Computed values

Calculations on migration of the C interstitial in Ta₅N₆ (space group P6₃/mcm) (at the energy minimum C displaces one N atom and sits on its lattice site) with r²SCAN (remark: not checked against measurements; the real crystal is probably full of vacancies, unlike this ideal one) yield a classical (001) in-plane migration barrier (no ZPE) of 3.15 eV and a zero-point-corrected activation energy for migration in the (001) plane of 3.11 eV.